With r²SCAN+rVV10//rev-vdW-DF2, we obtain for NH3* + O* → NH2* + OH* on Ir(111) (9.7 O/nm² precoverage) (supercell area of 1.03 nm²) (remark: not checked against measurements; the layer rearranges into a higher form than its reference, and a lower one may exist; the search may have missed a lower arrangement of the layer) a reaction energy (each species adsorbed separately) of 0.72 eV.
Calculations on gaseous Pt(CO)3(NMe3) (name: tricarbonyl(trimethylamine)platinum) with ωB97M-V without VV10//ωB97X-D3(BJ) yield a dipole moment of 4.09 D.